GFN1-xTB (tight binding) gives open-framework silicon (Si24) (shear strain of +1.12% between the [010] and [001] directions) a minimum optical phonon frequency ω<sub>min</sub> at the Γ point (imaginary modes negative) of 46.55 cm⁻¹.
LDA gives VCo3Al2 (space group P4/mmm) (-2.4% uniaxial strain along [001]) a magnetic moment of 0.21 Bohr magnetons per atom.
vdW-DF2 predicts that AlCl3 (space group R-3) (at 4.5 GPa) (remark: without LO-TO splitting) has a top zone-centre optical mode of 424 cm⁻¹.
r2SCAN gives ceria (CeO<sub>2</sub>) (space group No. 225) a minimum optical phonon frequency ω<sub>min</sub> at the Γ point (imaginary modes negative) of 270.9 cm⁻¹, a directionally averaged lattice thermal conductivity κ<sub>L</sub> at 300 K of 14.40 W m-1 K-1 and a Tr(κ<sub>L</sub>)/3 at 300 K with zero isotopic mass variance of 14.42 W m-1 K-1. Experimentally, it has a thermal conductivity of 12.1 W/(m K) (ceramic, 99+% pure, density 7.0 g/cm3).